Calculated properties

According to r2SCAN+rVV10, a Si dangling bond (backed by two Si and one O) near the interface of HfO2 on Si(001) (0.4 Å into the Si from interface 1, the upper (001) face of Si against HfO2, total charge 0, reaction: Si• + HCl → Si-Cl + H) (remark: one path at one site in one model; the released atom ends up bonded, not free; the path dips below its end; the products have a lower arrangement; not checked against measurements) has an energy of the final state relative to the neutral dangling bond alone and HCl in the gas of -0.21 eV.